DFT results

Within PBE+D3(BJ), TaF5 [I4/m, No. 87] (remark: without LO-TO splitting) is found to have a highest zone-center phonon frequency of 696 cm⁻¹.
Within PET-OMat-S (machine-learned potential), Al8GaInAs10 [Cm, No. 8] (remark: without LO-TO splitting) is found to have a highest zone-center phonon frequency of 370 cm⁻¹.